scission of the Si-N bond of Si(OH)3-NHSiH3 (a Si3N4 model cluster) by OH⁻ in aqueous solution, 1 M etchant, 3 more waters treated explicitly, associative channel by DLPNO-CCSD(T)/CBS//B3LYP-D4 plus ωB97M-V/SMD solvation (remark: this method missed its lab check) => relative Gibbs energy of the pre-reactive complex (25 °C, separated reactants as zero) -10.1 kJ mol⁻¹, ΔG of TS1 for Si-O bond formation at 25 °C with respect to the separate reactants 40.7 kJ mol⁻¹, free energy of intermediate 1 (adduct) at 25 °C with respect to the separated reactants 11.1 kJ mol⁻¹, Gibbs free energy of the second transition state (H transfer) relative to the separated reactants at 25 °C 50.0 kJ mol⁻¹, Gibbs free energy change from the separated reactants to the second intermediate, an adduct, at 25 °C 35.8 kJ mol⁻¹, Gibbs energy ΔG of the Si–N bond-breaking transition state TS3 at 25 °C referenced to infinitely separated reactants 39.3 kJ mol⁻¹
alpha-aluminum(III) oxide, arsenic-on-oxygen substitution, charge +1, atom: Al with 4 O at 1.73 to 2.21 Å and 1 As at 2.21 Å, 2.2 Å from the defect by DFT-r2SCAN => net Bader charge on Al in the ground state 2.42 e, Al Bader charge variation ΔQ with respect to the perfect lattice -0.09 e
C dangling bond (backed by three Si) with added SH near the interface of SiO2 on the polar faces of 4H-SiC, 0.9 Å inside 4H-SiC from interface 2, SiO2/4H-SiC on the (000-1) C face by DFT-HSE06 (remark: one site in one model; this method missed its lab check) => A_iso(33S) of the atom with the highest spin population, q = +1 40.3 MHz
8-layer MoS2 with AbA BcB CaC AbA BcB CaC AbA BcB stacking, bottom-up stacking notation, uppercase anions by rev-vdW-DF2 with spin-orbit coupling (remark: not checked against measurements) => Γ-point valence band edge referenced to the upper vacuum level -5.617 eV, contribution of layer 1 from the bottom to the valence band maximum 0.00 %, contribution of layer 2 from the bottom to the valence band maximum 0.00 %, contribution of layer 3 from the bottom to the valence band maximum 0.00 %, contribution of layer 4 from the bottom to the valence band maximum 1 %, contribution of layer 5 from the bottom to the valence band maximum 7 %
TiSi2 (titanium disilicide) in Fddd, no. 70, titanium antisite on the silicon site, lattice parameters ordered a < b < c by DFT-r2SCAN => relaxation volume in a 192-site supercell 6.6 Å3, d_min(defect–Si) 2.60 Å, displacement of the Ti defect atom from its site center 0.11 Å, net atomic charge of the Ti defect atom from Bader analysis 1.01 e
the reaction H2* → 2 H* on Si-terminated tetragonal MoSi2(112) precovered with 12.1 Si per nm², 1.24 nm² cell by harmonic transition-state theory on RPBE//rev-vdW-DF2 (remark: the surface itself rearranges; the layer rearranges into a lower form than its reference) => log10 of the rate constant of the forward reaction in s⁻¹ at 200 °C 1.8, log10 of the rate constant of the forward reaction in s⁻¹ at 300 °C 3.2, log10 of the rate constant of the forward reaction in s⁻¹ at 400 °C 4.1, log10 of the reverse rate constant in s⁻¹ at 300 °C, per site at unit coverages -2.2, log10 of the reactive sticking coefficient at 300 °C -9.1
amorphous In-Ga oxide (In:Ga = 3:1), O atom (of those within 4 Å) whose 1s level changes most at an O vacancy (charge 0) by r2SCAN with half a core hole (remark: such values missed their lab check; a learned potential made the glass; some sites may ionize in a larger cell; some sites aren't minima in HSE06; some sites include a lasting rearrangement of the glass) => ⟨E_onset⟩ of the O K edge (mean of 14 sites, σ_abs = 0.25 Mb, broadening 1 eV, aligned to exp. ZnO peak) 531.08 eV, O K-edge XANES onset energy (minimum across 14 sites, 0.25 Mb cross-section criterion, 1 eV broadening, energy scale aligned with the measured ZnO peak) 529.41 eV, onset energy E_onset of the O K absorption edge at 0.25 Mb (largest of 14 site values, 1 eV broadening, calibrated against the measured ZnO peak) 531.80 eV, 1σ width of the distribution of O K-edge absorption onset energies over 14 sites 0.62 eV, mean O K-edge onset energy of the 5 sites coordinated by 2 In and 1 Ga (at a cross section of 0.25 Mb, 1 eV broadening, aligned to the experimental ZnO peak) 531.48 eV, site-averaged O K-edge XANES onset energy (4 sites with 3 In nearest neighbors, 0.25 Mb cross-section criterion, 1 eV broadening, energy scale aligned with the measured ZnO peak) 530.56 eV
Al on Ru's site in a stack of amorphous Al2O3 between Ru(0001) electrodes, electrode plane in contact with the oxide, interface 1, first shell of 1 O + 9 Ru, defect coverage 10.5×10¹³ cm⁻² by LAK (remark: one site in one model) => Bader charge on Al 2.14 e
surface reaction Co(CH3N(CH3)CH2CHN(CH3)CH3)_ads → Co_ads + CH3N(CH3)CH2CHN(CH3)CH3_ads on Co(0001) by harmonic transition-state theory on RPBE//rev-vdW-DF2 => log10 of the rate constant of the forward reaction in s⁻¹ at 200 °C 3.6, log10 of the rate constant of the forward reaction in s⁻¹ at 300 °C 5.2, log10 of the rate constant of the forward reaction in s⁻¹ at 400 °C 6.4, log10 of the reverse rate constant in s⁻¹ at 300 °C, per site at unit coverages 8.3
SiMe2(NMe2)2 adsorbed on amorphous SiO2 with 4.1 F per nm², intact molecule, surface coverage 0.69 nm^-2 by r2SCAN+rVV10 (remark: not checked against measurements; one small patch, and a learned potential made the glass; the surface is metastable, as it has a lower form) => ΔE_ads (negative means binding) -0.68 eV
tetragonal PbTiO3 in P4mm, interstitial W by DD-RSH-CAM (remark: a lower state may be missing; spin-orbit coupling matters here, and is left out; less sure for a partly filled d or f shell; an unsure finite-size correction; the guest may have taken a host atom's site; this method missed its lab check) => (+6/+5) thermodynamic transition level above the valence band edge 1.87 eV, (+6/+5) thermodynamic transition level below the conduction band edge 2.01 eV
the gas-phase dissociative ionization e⁻ + GeOF2 → GeOF⁺ + F + 2 e⁻ by r2SCAN-D4//ωB97X-D3(BJ) (remark: not checked against measurements) => reaction threshold energy from thermochemistry at 0 K 14.82 eV
adsorbed H2S on a bare monoclinic HfO2 (001) surface, intact molecule, surface coverage 0.95 nm^-2 by RPA@PBEsol//r2SCAN+rVV10 (remark: not checked against measurements; the surface is metastable, as it has a lower form; at best metastable, as a reacted form is lower in r2SCAN+rVV10) => ΔE_ads (negative means binding) -0.89 eV
surface reaction H2O(ads) + O(ads) → 2 OH(ads) on Al/Sc-terminated Al3Sc(111) by RPBE//rev-vdW-DF2 => activation energy Ea (reference: reactants adsorbed separately) 0.60 eV
As_Si substitutional defect at the Σ11 (113) symmetric [1-10]-tilt grain boundary in fluorite NiSi2, one impurity atom per 0.72 nm² by RPBE (remark: not checked against measurements) => segregation energy at the most stable site, relative to a substitutional site in bulk NiSi2 (negative = favorable segregation) -0.45 eV
elementary step *CH2C(CH)N → *CH2CCH + *N on the Ni/Si-terminated (010) facet of NiSi in the cell setting with b < a < c by rev-vdW-DF2 => transition-state C–N bond length for the bond being broken 2.19 Å, imaginary frequency of the transition state (magnitude, rigid slab) 363 cm^-1, net Bader charge of the adsorbate at the transition state -2.54 e, zero-point energy correction to the forward activation energy -0.09 eV
oxygen vacancy near the SiO2/Si(001) interface, 0.0 Å into the Si from interface 1, total charge 0, reaction: Si-Si + HF → Si-F + H-Si by DFT-HSE06 (remark: one path at one site in one model; an end point may not be fully relaxed; the path dips below its end; the reactants have a lower arrangement; not checked against measurements) => energy change of the reaction (products minus reactants) -0.11 eV
an isolated pair of neutral O and Ti atoms, lowest electronic state found, head-on collision, by centre-of-mass energy by scalar-relativistic ωB97M-V (remark: not checked against measurements) => distance of closest approach r0 at E = 1000 eV 0.3622 Å, distance of closest approach r0 at E = 3000 eV 0.2232 Å
a free-standing (111) film of 5 cation layers cut from cubic (Fm-3m) ZrO2, at +1.5% biaxial strain, bare, held to its symmetry by r2SCAN on r2SCAN+rVV10 geometries (remark: not checked against measurements) => energy of the equally strained parent crystal relative to the unstrained bulk monoclinic (P21/c) phase 178.1 meV per cation
the gas-phase dissociative electron attachment e⁻ + CuCp(thf) → Cu(thf) + Cp⁻, thf: tetrahydrofuran by PBE0-D3(BJ)//ωB97X-D3(BJ) (remark: not checked against measurements) => reaction threshold energy from thermochemistry at 0 K 1.23 eV
gaseous RhCp(CO)(NMe3), name: carbonyl(cyclopentadienyl)(trimethylamine)rhodium by ωB97X-D3(BJ) => vibrational zero-point energy 5.921 eV
Ru(0001) (one adatom), reaction RuCl2(PMe3)2* → RuCl2(PMe3)2(g) at the added Ru atom (originally bonded to 3 Ru), surface unit cell of 1.57 nm² by RPBE//r2SCAN+rVV10 (remark: not checked against measurements; a state may be metastable; its electronic state is in doubt) => ΔE_des of the etch product 1.01 eV
amorphous InGaZnO4 generated with a cooling rate of 270 K/ps, Ga atom (bonded to 5 O; to 4 O without the defect; 3.24 Å from the defect) at interstitial H (charge -1; as a hydroxyl; nearest metals Zn at 2.3 Å, In at 2.5 Å, In at 2.6 Å, In at 2.7 Å and In at 2.9 Å) by LAK on r2SCAN geometries (remark: such values missed their lab check; a learned potential made the glass; metals trap two of the electrons, and in HSE06 such forms are almost never as stable as charge +1) => ⁷¹Ga quadrupole coupling constant (C_Q) -23.3 MHz
bcc elemental tantalum, substitutional germanium dopant by DFT-r2SCAN (remark: the same calculation in PBEsol missed its lab check) => V_rel -3.0 Å3, slope of the defect formation energy versus biaxial strain in the (110) plane (tensile positive) 37 meV/%, slope of defect formation energy vs. axial tensile strain, uniaxial stress in the [100] direction 10 meV/%
A15 Mo3Sn in Pm-3n, averaged over orientations, single crystal with fully diffuse surfaces by PBEsol + a Boltzmann size-effect model (remark: not checked against measurements; its bulk resistivity comes from a calculation that missed its lab check) => thin-film resistivity at 295 K and 5 nm thickness 26.3 micro-ohm cm, thin-film resistivity at 295 K and 10 nm thickness 21.6 micro-ohm cm, thin-film resistivity at 295 K and 20 nm thickness 19.2 micro-ohm cm, thin-film resistivity at 295 K and 50 nm thickness 17.9 micro-ohm cm
initially bare Al(111), after adsorbing 4.8 Br per nm², 0.83 nm² cell by r2SCAN+rVV10 (remark: a rebuilt layer, which a real surface needn't reach) => mean Bader charge before the modification, lifted surface Al bonded to 3 Br of the added atoms 0.01 e, average Bader charge after modification on lifted surface Al bonded to 3 added Br 2.08 e, average length of the intact Al–Al back bonds before surface modification, for a lifted surface Al that binds 3 added Br 2.820 Å, post-modification mean bond distance of intact back bonds to Al for lifted surface Al coordinated by 3 added Br 2.575 Å
cation-codoped polar orthorhombic Hf0.5Zr0.5O2 containing Ba (6.25% of cation sites) and Ta (12.5% of cation sites), zero external stress, random alloy modelled by one Hf13Zr13Ta4Ba2O64 SQS by DFT-r2SCAN (remark: not checked against measurements) => a lattice parameter 5.308 Å, lattice parameter b 5.093 Å, cell length c 5.104 Å
gas-phase dissociation Ru(EtCp)(CO) → Ru(EtCp) + CO by B2GP-PLYP-D3(BJ)//ωB97X-D3(BJ) (remark: not checked against measurements) => BDE(0 K) 2.54 eV
O interstitial in a TaC(001)/monoclinic HfO2(001)/TaC(001) stack, d = 2.1 Å from the electrode's outermost plane, interface 2, 7.5×10¹³ cm^-2 by LAK (remark: one site in one model; not checked against measurements) => formation energy with EF at the electrode Fermi level, relative to O2 molecules -4.98 eV
Al–Mn pair (neutral atoms, isolated), lowest state found, E(AB) − E(A) − E(B) by scalar-relativistic r2SCAN (remark: not checked against measurements) => interaction potential at an internuclear distance of 1 Å 60.70 eV, interaction potential at an internuclear distance of 1.1 Å 38.26 eV, interaction potential at an internuclear distance of 1.2 Å 24.59 eV, interaction potential at an internuclear distance of 1.3 Å 15.77 eV, interaction potential at an internuclear distance of 1.4 Å 10.17 eV, interaction potential at an internuclear distance of 1.5 Å 6.473 eV
2H-molybdenum(IV) selenide, interstitial chlorine by DFT-HSE06 (remark: a lower state may be missing; this method missed its lab check) => max. stable charge state q 1 e, q_min (lowest stable charge state) -1 e
Hf(NMe2)4 adsorbed on amorphous Si3N4 with 4.3 NH2 and 4.3 NH per nm², intact molecule, surface coverage 0.86 nm^-2 by HSE06-D3//r2SCAN+rVV10 (remark: not checked against measurements; one small patch, and a learned potential made the glass; the surface is metastable, as it has a lower form; a bond of the surface opens) => ΔE_ads (negative means binding) -1.73 eV